compound; space group; theory; site moments (O) [μB]
MnCmOTe2; C2/m; r2SCAN; 0.04